Formula  Space group  Theory  Volume [Å³ per atom]
ScIn2AlN4  C2/m  DFT (r2SCAN)  11